DFT results

1. tetragonal WSeO₆ (P4mm): DFT-PBE ΔHf -1.1 eV/atom